[DFT-r2SCAN] MgZnO2 (Pmc21) with Sb on 6.25% of the Zn sites (1.3×10²¹ cm⁻³), ordered alloy, periodic array of neutral dopants, at the undoped r2SCAN lattice, site symmetry m (remark: not checked against measurements; another form is close in energy, and other methods may prefer it): lattice strain along a if the cell were freed = 0.370 %, lattice strain along b if the cell were freed = 0.469 %, lattice strain along c if the cell were freed = 0.979 %, linear lattice strain per dopant density = 4.58 Å³, calculated change in the band gap from the dopants' lattice strain alone = -0.066 eV